Computed values

## the gas-phase protolysis Sn(CH3)4 + CH3SH → Sn(CH3S)(CH3)3 + CH4
r²SCAN-D4//ωB97X-D3(BJ) results
molar reaction enthalpy ΔrH at T = 298 K: -87.6 kJ mol⁻¹

## gas-phase reaction of WOCl₄ with CH₃C(O)OH giving WO(CH₃C(O)O)Cl₃ and HCl
PBE0-D3(BJ)//ωB97X-D3(BJ) results
remark: the same calculation in ωB97M-V missed its lab check on transition metals' reaction enthalpies
molar reaction enthalpy ΔrH at T = 298 K: -9.8 kJ mol⁻¹

## the gas-phase ligand exchange NbI5 + Al(C2H5)3 → Nb(C2H5)I4 + Al(C2H5)2I
PW6B95-D3(BJ)//ωB97X-D3(BJ) results
remark: not checked against measurements
molar reaction enthalpy ΔrH at T = 298 K: -49.4 kJ mol⁻¹

## gas-phase reaction of IrCl₃ with Si₂H₆ giving the oxidative-addition product Ir(SiH₃)₂Cl₃
r²SCAN-D4//ωB97X-D3(BJ) results
remark: the same calculation in ωB97M-V missed its lab check on transition metals' reaction enthalpies; a species has a lower, rearranged form; strong spin-orbit coupling is left out
molar reaction enthalpy ΔrH at T = 298 K: -157.3 kJ mol⁻¹

## the gas-phase abstraction Mo(N(CH3)2)4 + CH3 → Mo(CH3NCH2)(N(CH3)2)3 + CH4
r²SCAN-D4//ωB97X-D3(BJ) results
remark: the same calculation in ωB97M-V missed its lab check on transition metals' reaction enthalpies
molar reaction enthalpy ΔrH at T = 298 K: -152.6 kJ mol⁻¹

## WO₂ClF + HF → WO₂F₂ + HCl (gas-phase protonolysis)
PBE0-D3(BJ)//ωB97X-D3(BJ) results
remark: the same calculation in ωB97M-V missed its lab check on transition metals' reaction enthalpies
molar reaction enthalpy ΔrH at T = 298 K: 1.4 kJ mol⁻¹

## Ga(C₂H₅)₃ + CH₃SH → Ga(C₂H₅)₂(CH₃S) + C₂H₆ (gas-phase protonolysis)
ωB97M-V//ωB97X-D3(BJ) results
molar reaction enthalpy ΔrH at T = 298 K: -114.3 kJ mol⁻¹
reaction free energy ΔG at 100 °C and 1 bar: -109.3 kJ mol⁻¹
reaction free energy ΔG at 200 °C and 1 bar: -107.8 kJ mol⁻¹
reaction free energy ΔG at 300 °C and 1 bar: -106.1 kJ mol⁻¹
reaction free energy ΔG at 400 °C and 1 bar: -104.3 kJ mol⁻¹

## the gas-phase abstraction Si(CH3)3(N(CH3)2) + F → Si(CH2)(CH3)2(N(CH3)2) + HF
r²SCAN-D4//ωB97X-D3(BJ) results
molar reaction enthalpy ΔrH at T = 298 K: -152.0 kJ mol⁻¹

## gas-phase abstraction pathway from Ti(CH₃)Cl₃ + SiH₃ to Ti(CH₃)Cl₂ + SiH₃Cl
PBE0-D3(BJ)//ωB97X-D3(BJ) results
remark: the same calculation in ωB97M-V missed its lab check on transition metals' reaction enthalpies
molar reaction enthalpy ΔrH at T = 298 K: -44.7 kJ mol⁻¹

## ligand-exchange pathway from SiHCl₂CH₃ + Al(CH₃)₃ to SiCl₂(CH₃)₂ + AlH(CH₃)₂ in the gas phase
ωB97M-V//ωB97X-D3(BJ) results
remark: not checked against measurements
molar reaction enthalpy ΔrH at T = 298 K: -15.0 kJ mol⁻¹
reaction free energy ΔG at 100 °C and 1 bar: -12.9 kJ mol⁻¹
reaction free energy ΔG at 200 °C and 1 bar: -12.7 kJ mol⁻¹
reaction free energy ΔG at 300 °C and 1 bar: -12.7 kJ mol⁻¹
reaction free energy ΔG at 400 °C and 1 bar: -12.7 kJ mol⁻¹

## the gas-phase oxidative addition Pt(CH3)2(CO)2 + GeH4 → PtH(GeH3)(CH3)2(CO)2
PBE0-D3(BJ)//ωB97X-D3(BJ) results
remark: the same calculation in ωB97M-V missed its lab check on transition metals' reaction enthalpies
molar reaction enthalpy ΔrH at T = 298 K: 25.6 kJ mol⁻¹

## the gas-phase silylation AlF3 + Si2Cl6 → Al(SiCl3)F2 + SiCl3F
CCSD(T)//ωB97X-D3(BJ) results
remark: not checked against measurements
molar reaction enthalpy ΔrH at T = 298 K: 30.3 kJ mol⁻¹

## the gas-phase abstraction Ir(Me-amd)(CO)2 + H → Ir(CH3NC(CH2)NCH3)(CO)2 + H2, Me-amd: N,N'-dimethylacetamidinate
PBE0-D3(BJ)//ωB97X-D3(BJ) results
remark: the same calculation in ωB97M-V missed its lab check on transition metals' reaction enthalpies
molar reaction enthalpy ΔrH at T = 298 K: -30.0 kJ mol⁻¹

## ligand-exchange pathway from HfHI₃ + SiH₄ to HfH₂I₂ + SiH₃I in the gas phase
PW6B95-D3(BJ)//ωB97X-D3(BJ) results
remark: not checked against measurements
molar reaction enthalpy ΔrH at T = 298 K: 126.3 kJ mol⁻¹

## gas-phase oxidative addition Rh(MeCp) + GeH4 → RhH(GeH3)(MeCp)
ωB97M-V//ωB97X-D3(BJ) results
remark: this method missed its lab check on transition metals' reaction enthalpies; a species has a lower, rearranged form; a species has a lower isomer
molar reaction enthalpy ΔrH at T = 298 K: -161.9 kJ mol⁻¹
reaction free energy ΔG at 100 °C and 1 bar: -103.6 kJ mol⁻¹
reaction free energy ΔG at 200 °C and 1 bar: -87.5 kJ mol⁻¹
reaction free energy ΔG at 300 °C and 1 bar: -71.5 kJ mol⁻¹
reaction free energy ΔG at 400 °C and 1 bar: -55.6 kJ mol⁻¹

## gas-phase protolysis MoH2(EtCp)2 + HI → MoH2(EtCp)I + EtCpH, EtCpH: 1-ethylcyclopentadiene
ωB97M-V//ωB97X-D3(BJ) results
remark: this method missed its lab check on transition metals' reaction enthalpies
molar reaction enthalpy ΔrH at T = 298 K: 134.2 kJ mol⁻¹
reaction free energy ΔG at 100 °C and 1 bar: 110.5 kJ mol⁻¹
reaction free energy ΔG at 200 °C and 1 bar: 104.3 kJ mol⁻¹
reaction free energy ΔG at 300 °C and 1 bar: 98.4 kJ mol⁻¹
reaction free energy ΔG at 400 °C and 1 bar: 92.6 kJ mol⁻¹